Computed values

Calculations on the (11-20) face of VWCN in R3m, no. 160 (film 9.0 angstroms in thickness) with DFT-PBEsol yield a mean nearest-neighbour distance of 1.984 Å, a film thickness t from the outermost nuclear positions of 7.779 Å and a shortest interatomic distance of 1.891 Å.
With DFT-PBEsol, we obtain for a sheet of Hf2ZrSnSe8 a mean nearest-neighbour distance of 2.667 Å, a geometric thickness (center to center of the outermost atoms) of 3.177 Å, a unit-cell parameter a of 7.494 Å, a unit cell dimension b of 13.02 Å, an avg. distance from Zr to its 6 NNs of 2.682 Å and an avg. distance from Sn to its 6 NNs of 2.720 Å.
Calculations on the (001) face of PtPd2 in I4/mmm, no. 139 (film 5.9 angstroms in thickness) with DFT-PBE yield a mean nearest-neighbour distance of 2.771 Å, a film thickness t from the outermost nuclear positions of 3.893 Å and a shortest interatomic distance of 2.771 Å.
Calculations on the (110) face of chalcopyrite-type zinc tin phosphide (film 4.0 angstroms in thickness) with DFT-PBEsol yield a mean nearest-neighbour distance of 2.355 Å, a film thickness t from the outermost nuclear positions of 2.568 Å and a shortest interatomic distance of 2.302 Å.
Calculations on the (010) face of h-TiAl2 (film 18.1 angstroms in thickness) with DFT-PBEsol yield a mean nearest-neighbour distance of 2.709 Å, a film thickness t from the outermost nuclear positions of 16.27 Å and a shortest interatomic distance of 2.663 Å.
With DFT-PBEsol, we obtain for the (0001) face of hexagonal gadolinium(III) chloride (film 8.1 angstroms in thickness) a mean nearest-neighbour distance of 2.687 Å, a film thickness t from the outermost nuclear positions of 9.729 Å and a shortest interatomic distance of 2.687 Å.
With PBE+D3(BJ), we obtain for a sheet of HfSTe in P3m1, no. 156 (3L) a mean nearest-neighbour distance of 2.652 Å, a geometric thickness (center to center of the outermost atoms) of 15.73 Å and a mean interlayer distance of 6.247 Å.
With DFT-PBE, we obtain for the (010) face of CdZn2Se3 in Imm2, no. 44 (film 18.7 angstroms in thickness) a mean nearest-neighbour distance of 2.495 Å, a film thickness t from the outermost nuclear positions of 17.22 Å and a shortest interatomic distance of 2.427 Å.
With PBE+D3(BJ), we obtain for a sheet of TiSnPtSe6 in Cm, no. 8 (3L) a mean nearest-neighbour distance of 2.547 Å, a geometric thickness (center to center of the outermost atoms) of 14.86 Å and a mean interlayer distance of 5.786 Å.
With DFT-PBEsol, we obtain for the (010) face of Mo2GeSi3 in Amm2, no. 38 (film 6.8 angstroms in thickness) a mean nearest-neighbour distance of 2.560 Å, a film thickness t from the outermost nuclear positions of 4.846 Å and a shortest interatomic distance of 2.487 Å.
With DFT-PBE, we obtain for the (110) face of MgHf2N3I in P4/mmm, no. 123 (film 11.2 angstroms in thickness) a mean nearest-neighbour distance of 2.304 Å, a film thickness t from the outermost nuclear positions of 11.71 Å and a shortest interatomic distance of 2.113 Å.
Calculations on the (100) face of Si3C2Ge in I-4m2, no. 119 (film 9.8 angstroms in thickness) with DFT-PBEsol yield a mean nearest-neighbour distance of 1.961 Å, a film thickness t from the outermost nuclear positions of 9.604 Å and a shortest interatomic distance of 1.811 Å.
With DFT-PBE, we obtain for the (11-20) face of MgCd2S2Se in P3m1, no. 156 (film 4.2 angstroms in thickness) a mean nearest-neighbour distance of 2.459 Å, a film thickness t from the outermost nuclear positions of 2.587 Å and a shortest interatomic distance of 2.398 Å.
With DFT-PBE, we obtain for a sheet of Hf4Te7Se a mean nearest-neighbour distance of 2.822 Å, a geometric thickness (center to center of the outermost atoms) of 3.583 Å, a unit-cell parameter a of 7.883 Å, an avg. distance from Se to its 3 NNs of 2.676 Å and an avg. distance from Te to its 3 NNs of 2.899 Å.
Calculations on the (0001) face of Ta2MoCo9 in R-3m, no. 166 (film 12.3 angstroms in thickness) with DFT-PBEsol yield a mean nearest-neighbour distance of 2.447 Å, a film thickness t from the outermost nuclear positions of 10.20 Å and a shortest interatomic distance of 2.405 Å.
Calculations on the (11-20) face of Na6SbBi in P-6m2, no. 187 (film 5.4 angstroms in thickness) with DFT-PBE yield a mean nearest-neighbour distance of 3.102 Å, a film thickness t from the outermost nuclear positions of 3.281 Å and a shortest interatomic distance of 3.018 Å.
Calculations on the (010) face of HfZrTiN3 in Imm2, no. 44 (film 8.9 angstroms in thickness) with DFT-r2SCAN yield a mean nearest-neighbour distance of 2.135 Å, a film thickness t from the outermost nuclear positions of 6.820 Å and a shortest interatomic distance of 2.041 Å.
With DFT-PBEsol, we obtain for the (110) surface of Fe3NiB2 in Fmm2 (5.4 Å film) a mean nearest-neighbour distance of 2.041 Å, a film thickness t from the outermost nuclear positions of 4.614 Å and a shortest interatomic distance of 1.955 Å.
Calculations on the (100) surface of Pt2GeSi in Pmn21 (7.3 Å film) with DFT-PBEsol yield a mean nearest-neighbour distance of 2.402 Å, a film thickness t from the outermost nuclear positions of 5.820 Å and a shortest interatomic distance of 2.340 Å.
With DFT-PBE, we obtain for the (11-20) face of Pb4SnSe3Te2 in R3m, no. 160 (film 6.7 angstroms in thickness) a mean nearest-neighbour distance of 2.837 Å, a film thickness t from the outermost nuclear positions of 4.618 Å and a shortest interatomic distance of 2.550 Å.
With DFT-PBE, we obtain for the (001) face of Pd2GeSi in P2_1/m, no. 11 (film 18.9 angstroms in thickness) a mean nearest-neighbour distance of 2.469 Å, a film thickness t from the outermost nuclear positions of 17.92 Å and a shortest interatomic distance of 2.414 Å.
With DFT-PBE, we obtain for the (110) face of niobium phosphide in I4_1md, no. 109 (film 7.1 angstroms in thickness) a mean nearest-neighbour distance of 2.465 Å, a film thickness t from the outermost nuclear positions of 6.046 Å and a shortest interatomic distance of 2.391 Å.
With DFT-PBEsol, we obtain for the (110) face of RuNiAl2 in P4/mmm, no. 123 (film 6.3 angstroms in thickness) a mean nearest-neighbour distance of 2.490 Å, a film thickness t from the outermost nuclear positions of 4.235 Å and a shortest interatomic distance of 2.414 Å.
With DFT-PBE, we obtain for the (11-20) face of Au3AgIn in P3m1, no. 156 (film 4.6 angstroms in thickness) a mean nearest-neighbour distance of 2.797 Å, a film thickness t from the outermost nuclear positions of 2.790 Å and a shortest interatomic distance of 2.775 Å.